{"formula": "Co5IrPt6", "sg": "Immm", "case": "193Ir Mössbauer spectrum", "xc": "r²SCAN", "isomeric shift of iridium referred to Ir metal [mm/s]": -0.27}
{"formula": "ScTiSb", "sg": "P4/nmm", "xc": "r²SCAN", "shear elastic modulus [GPa]": 48.1, "Young's modulus E [GPa]": 123, "Poisson ratio": 0.28, "calculated density [g/cm^3]": 5.66, "bulk modulus under hydrostatic loading [GPa]": 94.6, "elastic anisotropy index Aᵁ": 1.0}
{"formula": "KSrMnBr5", "sg": "C2/c", "xc": "r²SCAN+U+rVV10", "magnetic moment per atom [Bohr magnetons per atom]": 0.62}
{"formula": "BaSrCoO4", "sg": "P2_1/m", "xc": "r²SCAN+U", "effective mass of holes at 8° to the ab-plane normal [m0]": 21, "hole effective mass along the b axis [m0]": 35, "valence-band hole effective mass at an angle of 8° to a [m0]": 44}
{"formula": "Sr2ErNpN4", "sg": "P2/m", "xc": "r²SCAN", "splitting between the top valence band and the next same-spin band [eV]": 0.74}
{"formula": "Ca5Au2Ga", "sg": "I4/mcm", "xc": "r²SCAN", "ε1 at 633 nm": -8.8, "Im(ε) at 633 nm": 11}
{"formula": "Fr2PdF4", "sg": "P4/mmm", "xc": "r²SCAN", "theoretical Eg (direct) [eV]": 2.39, "theoretical electronic band gap Eg with SOC included [eV]": 2.32, "theoretical smallest same-k valence-to-conduction gap with SOC [eV]": 2.32}
{"formula": "Sc5Te8", "sg": "C2/m", "xc": "r²SCAN+rVV10", "mean Bader atomic volume of scandium [Å³]": 11.7, "mean Bader atomic volume of tellurium [Å³]": 41.7}
{"formula": "CaCu7O12", "sg": "Im-3", "xc": "r²SCAN", "remark": "metallic, and in good metals electrons carry most of the heat", "Pugh ratio (K/G)": 2.54, "compressional wave velocity [km/s]": 7.09, "transverse speed of sound [km/s]": 3.60, "mean sound speed [km/s]": 4.04, "Debye temperature [K]": 570, "minimal lattice thermal conductivity (k_min) [W m-1 K-1]": 1.8}
{"formula": "Cs3Y2BiSe6", "sg": "C2/m", "xc": "r²SCAN+rVV10", "occupation n_5p per Cs atom": 6.0, "Cs 5p-band center vs. VBM (occupied states) [eV]": -8.25, "occupation n_4d per Y atom": 1.7, "occupation n_6s per Bi atom": 2.0, "Bi 6s-band center vs. VBM (occupied states) [eV]": -9.68, "occupation n_6p per Bi atom": 2.2}
{"formula": "Sr2InGeSe5", "sg": "Cmc2_1", "xc": "r²SCAN+rVV10", "average Sr Bader charge [e]": 1.53, "average In Bader charge [e]": 1.16, "average Ge Bader charge [e]": 0.84, "average Se Bader charge [e]": -1.01}
{"formula": "InAs3", "sg": "R-3m", "xc": "r²SCAN", "modulus of the arsenic nuclear quadrupole coupling e²Qq/h [MHz]": 88.7, "frequency of the uppermost As NQR line [MHz]": 47.3}